Computed values

crystal & symmetry & system & theory & remark & net spin moment of the cell [μB] & largest spin moment on one atom [μB] \\
\hline
Mg3CdZn2S6 & R3m, #160 & neutral Zn vacancy defect (Vac_{Zn}) (site 2 of 2), supercell of 48 atoms & r²SCAN & - & 1.925 & 0.421 \\
MnGa2Se4 & I-4 & Al substituting for Mn, 1 in 5 & GGA-PBEsol & - & 19.07 & 4.040 \\
K4Na2AsBi & P-6m2, #187 & Se dopant on a Bi site (Se_{Bi}), 1/4 substitution & r2SCAN+D3(BJ) & doubtful & 0.477 & 0.006 \\
RbIn5S8 & C2/m, #12 & P dopant on a S site (P_{S}) (site 4 of 4), 1/16 substitution & GGA-PBEsol & - & 0.999 & 0.284 \\
ordered Cd0.75Zn0.25S & R3m, #160 & neutral Zn interstitial (Zn_{i}), supercell of 32 atoms & r²SCAN & - & 0.000 & 0.000 \\
AgMnInTe3 & P1, #1 & neutral Ag vacancy defect (Vac_{Ag}), supercell of 36 atoms & DFT-LDA & doubtful & 0.036 & 4.603 \\
manganese antimony telluride (MnSb2Te4) & P-1, #2 & In dopant on a Mn site (In_{Mn}) (site 2 of 2), 1/4 substitution & r²SCAN & not the ground state; doubtful: the moment doesn't fit the electron count, so bands are partly filled on this k-mesh & 14.67 & 4.275 \\
kyanite (Al2SiO5) & - & Mn dopant on an Al site (Mn_{Al}) (site 4 of 4), 1/8 substitution & GGA-PBEsol & - & 4 & 3.323 \\
ZnWO4 & P2/c & Zr substituting for W, 1 in 8 & r2SCAN+D3(BJ)-ATM & - & 2 & 0.344 \\
VP2O7 & P1 & N substituting for O (site 2 of 4), 1 in 28 & r²SCAN & - & 3 & 0.784 \\
BaCaZnS3 & Cmcm, #63 & neutral Zn vacancy defect (Vac_{Zn}), supercell of 36 atoms & r2SCAN+D3(BJ)-ATM & doubtful: the moment doesn't fit the electron count, so bands are partly filled on this k-mesh & 1.899 & 0.570 \\
tantala (Ta2O5) & Cmcm, #63 & neutral Ta vacancy defect (Vac_{Ta}), supercell of 42 atoms & GGA-PBEsol & doubtful: the cell isn't fully relaxed & 1 & 0.458 \\
MnPt3O8 & - & Sb dopant on a Pt site (Sb_{Pt}) in a sheet, 1/9 substitution & r²SCAN & - & 10 & 3.188 \\
B20 RuGe & P213, #198 & Mn dopant on a Ru site (Mn_{Ru}), 1/16 substitution & DFT-LDA & doubtful: the moment doesn't fit the electron count, so bands are partly filled on this k-mesh & 3.861 & 2.962 \\
Na2Ti6O13 & C2/m & Pb substituting for Na, 1 in 4 & AM05 & doubtful & 0.309 & 0.054 \\
LaCuSe2 & P21/c, #14 & P dopant on a Se site (P_{Se}) (3-fold site), 1/16 substitution & vdW-DF-cx & doubtful & 0.000 & 0.000 \\
AgCu2MnSe4 & I-42m, #121 & S dopant on a Se site (S_{Se}), 25% S-doped & HSE12 & - & 2 & 3.813 \\
InAl3P2As2 & Amm2 & neutral As vacancy (next to 4 Al), 32-atom cell & GGA-PBEsol & - & 1 & 0.069 \\
NbIrCo4 & F-43m, #216 & Ni dopant on a Co site (Ni_{Co}), 1/16 substitution & HSE & - & 30.96 & 2.213 \\
Sc2VAlO6 & R3, #146 & Zr dopant on a vanadium site (Zr_{V}), 1/4 substitution & TASK & - & 7 & 2.185 \\
thortveitite-type Sc2Ge2O7 & C2/m & V substituting for Ge, 12.5% V & GGA-PBEsol & - & 1 & 0.718 \\
orthorhombic copper germanate & - & N dopant on an O site (N_{O}) (3-fold site), 1/18 substitution & r2SCAN+rVV10 & not the ground state & 7 & 0.763 \\
CsRbTe3 & Cc, #9 & Sb dopant on a Te site (Sb_{Te}) (5-fold site), 1/18 substitution & GGA-PBEsol & - & 1 & 0.248 \\
barium manganite (BaMnO3) & R3m, #160 & neutral O vacancy defect (Vac_{O}) (site 1 of 3), supercell of 30 atoms & optB88-vdW & - & 6 & 3.214 \\